DFT results

At the RPBE on rescaled rev-vdW-DF2 geometries level, Nb substituting for one W atom at a depth of 2.2 Å in W(110) (remark: the same calculation in rev-vdW-DF2 missed its lab check on pure metals) shows a substitution energy (Nb taken from solid Nb, W returned to solid W) of -0.37 eV and a segregation energy (from the like site 4.4 Å deep, negative if this site is favored) of 0.01 eV.
According to r2SCAN, F at the O position (FO) in cubic scandium(III) oxide (in the q = -1 charge state) (remark: such values missed their lab check, which had only other elements) has an initial-state Sc 2p binding-energy shift from the perfect crystal (one atom 5.2 Å from the defect's centre) of -0.86 eV and an initial-state Sc 2p binding-energy shift from the perfect crystal (one atom 5.5 Å from the defect's centre) of -0.70 eV.
According to r2SCAN+rVV10, HfO2 in the polar orthorhombic Pca2_1 phase (film orientation (001), biaxial strain -2%, domain state: single, tensor axes: 1 = long axis, 3 = P direction from the fluorite reference) has a clamped-ion piezoelectric constant e33 of 0.67 C/m², an internal-strain part of the piezoelectric constant e33 of -1.49 C/m² and a clamped-ion elastic constant C33 of 472 GPa.
At the r2SCAN level, a free-standing (110) nanofilm (thickness 1.14 nm) of tungsten silicide (I4/mmm) (5-atomic-layer-thick film) shows a relaxed interlayer spacing (layers 1 and 2 from the top) of 2.253 Å, a relaxed interlayer spacing (layers 2 and 3 from the top) of 2.274 Å and a relaxed interlayer spacing (layers 3 and 4 from the top) of 2.274 Å.
According to rev-vdW-DF2//r2SCAN+rVV10, AlEt3 adsorbed on bare Si(100), with buckled dimers (p(2×2)) (molecular adsorption, coverage 0.85 nm⁻²) (remark: the same calculation in r2SCAN+rVV10 missed its lab check; counts from the monomer, though the vapour can be largely dimers; at best metastable, as a reacted form is lower in r2SCAN+rVV10) has an adsorption energy (negative if bound) of -1.37 eV.
At the HSE06 level, the F–Mg complex (F_i–Mg_Zn) in indium gallium zinc oxide (P2/m) (Ga and Zn ordered in rows, charge 0, spin 1/2, about C1 symmetry, nucleus: Zn with 5 O at 1.96 to 2.08 Å, 2.08 Å from the atom with the most spin) (remark: a lower, rearranged state exists) shows a quadrupole coupling eQVzz/h of ⁶⁷Zn of -13.4 MHz, a field-gradient asymmetry η of 0.32, a net spin on the atom (in its Voronoi cell) of 0.000 electrons, a net s spin on the atom (in its PAW sphere) of -0.006 electrons, a net p spin on the atom (in its PAW sphere) of -0.006 electrons and a net d spin on the atom (in its PAW sphere) of 0.012 electrons.
At the HSE06 level, wurtzite GaN containing 41.7 at.% scandium relative to total cations (fully relaxed Ga28Sc20N48 supercell, one special quasi-random structure) shows a lattice constant a of 3.336 Å and a lattice constant c of 5.200 Å.
According to ωB97X-D3(BJ), gaseous B(SiH3)3⁻ (doublet, anion of: tris(silyl)borane) has a B-Si distance (center to ligand) of 1.957 Å and a Si-B-Si angle of 120 degrees.
According to transition-state theory on r2SCAN+rVV10, the reaction MoCl5 → MoCl4* + Cl* at a full inhibitor layer of acetylacetone (enol) (bound by Hacac → C5H7O2* + H*; 2.6 per nm²), less one molecule per cell, on clean (001) surface of C54-TiSi2 (1.57 nm² slab cell, gas phase at 10 Pa) (remark: not checked against measurements; from a constrained structure, not a true saddle; other bonds change too; the inhibitors move aside, over an unknown barrier; the product can fall back, so it assumes a further step that takes 1 s; the slab has a lower form; with estimated vibrations) has a log10 of the net rate per site in s⁻¹, ignoring competing reactions (250 °C) of 3.9, a log10 of the net rate per site in s⁻¹, ignoring competing reactions (400 °C) of 3.5 and a log10 of the net rate per site in s⁻¹, ignoring competing reactions (550 °C) of 3.3.
According to HSE06 (partly with r2SCAN force constants) + T-matrix and Boltzmann transport, P on Al's site in α-Al2O3 (R-3c) (charge -2, P relaxed off the site, no free-carrier scattering, 1e20 defects/cm³) (remark: the same calculation in r2SCAN missed its lab check on dopants that give free carriers; the defect's scattering is probably a little low) has a mean phonon-defect scattering rate from the force-constant change alone (2 THz) of 3.0 ns⁻¹, a mean phonon-defect scattering rate from the force-constant change alone (3 THz) of 48 ns⁻¹, a mean phonon-defect scattering rate from the force-constant change alone (4 THz) of 64 ns⁻¹, a mean phonon-defect scattering rate from the force-constant change alone (6 THz) of 330 ns⁻¹, a mean phonon-defect scattering rate from the force-constant change alone (8 THz) of 260 ns⁻¹ and a mean phonon-defect scattering rate from the force-constant change alone (12 THz) of 240 ns⁻¹.
According to r2SCAN on HSE06 geometries, the O–Si complex (O_i–Si_In) in bixbyite indium sesquioxide (charge +2, spin 1/2, on the In site with 6 O at a mean 2.19 Å, about C1 symmetry, nucleus: O with 1 Si at 1.77 Å and 2 In at 2.21 to 2.25 Å, 2.36 Å from the atom with the most spin) (remark: the sign means little, as η is near 1) has a quadrupole coupling eQVzz/h of ¹⁷O of -2.88 MHz.
According to collision-limit rate theory on CCSD(T)//ωB97X-D3(BJ), the gas-phase ligand exchange Al(CH3CH(CH3)O)(CH3)2 + SiH3N(CH3)2 → Al(N(CH3)2)(CH3)2 + SiH3OCH(CH3)2 (remark: not checked against measurements; no saddle was found, and the real rate may be far lower) has a log10 of an upper bound on the rate constant in cm³ molecule⁻¹ s⁻¹ (100 °C, high-pressure limit) of -10.9, a log10 of an upper bound on the rate constant in cm³ molecule⁻¹ s⁻¹ (200 °C, high-pressure limit) of -10.7, a log10 of an upper bound on the rate constant in cm³ molecule⁻¹ s⁻¹ (300 °C, high-pressure limit) of -10.6 and a log10 of an upper bound on the rate constant in cm³ molecule⁻¹ s⁻¹ (400 °C, high-pressure limit) of -10.4.
According to LDA on r2SCAN+rVV10 geometries, a freestanding rutile-type TiO2 (P42/mnm) nanosheet with (110) faces and a thickness of 3 cation layers (bare surfaces) (remark: not checked against measurements) has a surface energy (mean of both faces) of 1.05 J/m2 and a magnitude of the difference between its faces' vacuum levels of 0.00 eV.
At the r2SCAN level, a Si dangling bond (backed by three Si, a centre of the Pb family) near the interface of Si2N2O on Si(001) (0.8 Å into the Si from interface 1, total charge 0, reaction: Si• + H2 → Si-H + H) (remark: one path at one site in one model; the released atom ends up bonded, not free; an end point may not be fully relaxed; more than one step, with one saddle converged; the same calculation in HSE06 missed its lab check) shows an energy of the transition state relative to the neutral dangling bond alone and H2 in the gas of 1.34 eV.
At the RPBE ΔSCF on r2SCAN+rVV10 geometries level, a surface Ru atom (bonded to 6 Al and 4 Ru, and to Si of the adsorbate; 0.1 Å above the adsorbate-free surface's top heavy atom) beside reacted SiH2 (split into SiH (on Ru) and H (on Ru)) on pristine RuAl (110) facet (at a coverage of 1.00/nm²) (remark: its lab check passed, but had no case like this; its calibration, in a metal, may not carry over; other products may be lower) shows a core-level Ru 3d5/2 binding energy (from the Fermi level, calibrated to one measured line) of 278.91 eV.
At the PBEsol ΔSCF on r2SCAN+rVV10 geometries level, a C atom (in CH3; bonded to 3 H, and to 3 Ru of the surface) of reacted ZnMe2 (split into CH3Zn (on Ru) and CH3 (on Ru)) on bare Ru(0001) (coverage 0.99 per nm²) (remark: not checked against measurements; other products may be lower) shows a core-level C 1s binding-energy shift (relative to C bonded to 3 H and Zn in gaseous ZnMe2, after adding the adsorbate-free surface's work function) of -0.30 eV.
At the r2SCAN+rVV10 level, the reaction [C5HF6O2]* + MoCl5 → Cl* + [C5HF6O2]MoCl4 at a full inhibitor layer of hexafluoroacetylacetone (enol) (bound by Hhfac + NH2* → C5HO2F6* + NH3; 1.7 per nm²) on amorphous Si3N4 surface with 4.3 NH2 nm⁻² and 4.3 NH nm⁻² (1.16 nm² surface unit cell) (remark: one patch of a glass that a learned potential made; the slab has a lower form) shows a Bader charge of the reacting Si atom at the transition state of 3.02 e, a Bader charge of the reacting O atom at the transition state of -1.23 e, a Bader charge of the reacting Mo atom at the transition state of 2.12 e and a Bader charge of the reacting Cl atom at the transition state of -0.54 e.
At the ωB97M-V/SMD//B3LYP-D4 level, the solution reaction H2O2 + Zr(OH)3(OHf(OH)3) → Hf(OH)3(OOH) + Zr(OH)4 (solvent: water) (1 M in pure H2O, no dissociation, no explicit solvent waters) (remark: checked against only a few measurements) shows a Gibbs energy of reaction at 25 °C of 1.4 kJ/mol and an electronic energy of reaction of 18.9 kJ/mol.
At the LAK on r2SCAN geometries level, a Zn atom (bonded to 4 O; 3.56 Å from the defect) at interstitial H (charge +1; as a hydroxyl; nearest metals Ga at 2.3 Å, Zn at 2.4 Å, Ga at 2.5 Å, Ga at 2.9 Å and In at 3.3 Å) in a-InGaZnO (In:Ga:Zn = 2:1:2) (remark: such values missed their lab check; a learned potential made the glass; includes a lasting rearrangement of the glass) shows a quadrupole coupling C_Q of ⁶⁷Zn of 25.6 MHz.
According to ωB97M-V//ωB97X-D3(BJ), the breakup of the free negative ion TaHCl3⁻ into TaCl3 and H⁻ fragments (remark: not checked against measurements; a ground state's spin is unsure; spin-contaminated) has a dissociation energy at 0 K of 3.74 eV.
According to r2SCAN+rVV10, AlN:In (41.7 cat%), layered hexagonal structure with the layers fixed flat (fully relaxed Al28In20N48 supercell, one special quasi-random structure) (remark: not checked against measurements) has a lattice constant a of 3.464 Å and a lattice constant c of 4.556 Å.
At the harmonic transition-state theory on optB88-vdW//rev-vdW-DF2 level, the surface reaction Ti(C2H5)Br3(a) → TiBr3(a) + C2H5(a) over Al-terminated TiAl(110) (γ phase) (remark: the same calculation in rev-vdW-DF2 missed its lab check on barriers) shows a log10 of the forward rate constant in s⁻¹ (200 °C) of 6.6, a log10 of the forward rate constant in s⁻¹ (300 °C) of 7.8, a log10 of the forward rate constant in s⁻¹ (400 °C) of 8.7 and a log10 of the backward rate constant in s⁻¹ (300 °C, per site at unit coverages) of 8.5.
At the r2SCAN+rVV10//rev-vdW-DF2 level, SiH3 adsorbed on Ni-terminated δ-Ni2Si(100) (axes b < a < c) (remark: the same calculation in rev-vdW-DF2 missed its lab check) shows a formation energy (against SiH4(g) and H2(g)) of -2.19 eV.
According to HSE06-D3(BJ)//r2SCAN+rVV10, the reaction Al (adatom) + In (top layer) → Al (top layer) + In (adatom) (an adatom's exchange into the top layer) on clean (110) surface of InAs (surface cell area 1.57 nm²) (remark: not checked against measurements; its electronic state is in doubt) has an activation barrier of 0.66 eV and a reverse barrier of 1.52 eV.
At the optB88-vdW//rev-vdW-DF2 level, the reaction CHCHC* → CHCC* + H* on Sc/Si-terminated ScSi(010) (axes c < a < b) (remark: not checked against measurements; the program warned about an electronic state) shows a reaction energy (each species adsorbed separately) of 0.40 eV.
According to PBEsol ΔSCF on HSE06+D3(BJ) geometries, a Hf atom (bonded to 6 O at 2.02 to 2.46 Å; 2.1 Å from the defect's centre; 2.0 Å into the amorphous HfO2 from the interface) at an O dangling bond (backed by one Hf) (charge -1; 2.0 Å into the amorphous HfO2 from the interface) in a stack of a-HfO2 on monolayer MoS2 (remark: atoms' shifts narrowly missed their lab check; one small model of the interface; the frozen core made Hf's shifts 21% too large in test molecules) has a core-level Hf 4f binding-energy shift (relative to the mean line inside the amorphous HfO2 without the defect) of -0.36 eV, an initial-state part of the Hf 4f shift (relative to the mean line inside the amorphous HfO2 without the defect) of -0.33 eV and a final-state (screening) part of the Hf 4f shift (relative to the mean line inside the amorphous HfO2 without the defect) of -0.03 eV.
At the r2SCAN level, the vacancy–Ga complex (VN–GaAl) in aluminium nitride (ground-state configuration in each charge state) (remark: not checked against measurements) shows a lowest principal value of the elastic dipole (positive if it expands the crystal) (charge 0) of -1.5 eV, a middle principal value of the elastic dipole (positive if it expands the crystal) (charge 0) of -0.4 eV and a highest principal value of the elastic dipole (positive if it expands the crystal) (charge 0) of 5.6 eV.
According to one-shot HSE06 on r2SCAN+rVV10 orbitals and geometries, a free-standing (100) slab of polar orthorhombic (Pca21) ZrO2 with 4 cation layers (polar axis along c, in-plane lattice parameters relaxed, areas refer to the as-cut cell, clean surfaces) (remark: not checked against measurements; the k-mesh can miss a band edge) has an ionisation energy (face with the higher vacuum level) of 8.17 eV, an ionisation energy (face with the lower vacuum level) of 7.79 eV, an electron affinity (face with the higher vacuum level) of 3.58 eV, an electron affinity (face with the lower vacuum level) of 3.20 eV and a calculated band gap (counting any surface states) of 4.59 eV.
At the PBEsol level, bismuth at the coincidence interface joining Cu(111) to bcc Ta(110) (areal solute density 1/0.78 nm⁻², commensurate 14:10 surface cells, θ = 10.2°, ε(Ta) = 3.1%, -2.7%) (remark: not checked against measurements; an idealized interface, with no sites tried inside the Ta) shows a segregation energy from a substitutional site in bulk Cu (negative if bound) (most stable site) of -0.60 eV.
At the B2GP-PLYP-D3(BJ)//ωB97X-D3(BJ) level, the gas-phase dissociation POF2 → POF + F (remark: not checked against measurements) shows a bond dissociation energy at 0 K of 3.18 eV.
According to CCSD(T)//PBE0-D3(BJ), the gas-phase reaction Si(nPr)F3 → SiHF3 + propene (remark: not checked against measurements) has a reaction enthalpy at 298 K of 127.2 kJ/mol.
According to ωB97M-V//r2SCAN+rVV10, the reaction SiCl2(g) + H* → SiHCl2* (insertion in a surface bond) at a surface Si atom on H-covered 4H-SiC(0001) (0.98 nm² cell) (remark: not checked against measurements) has an activation barrier (from the adsorbed state) of 0.89 eV, a transition-state energy (relative to the separated reactants) of 0.58 eV, a reverse barrier of 1.72 eV and an overall barrier (largest rise from any state to a later one) of 0.89 eV.